Simulation summary

According to PBEsol, Sn₂In₃Au₂ (I4mm) has a ρ_calc of 10.21 g/cm^3, a nearest-neighbor distance averaged over all atoms of 3.001 Å, a lattice parameter a of 3.288 Å, a unit cell dimension c of 29.35 Å and an average distance from the Sn site to the atoms in its nearest-neighbour shell of 3.300 Å.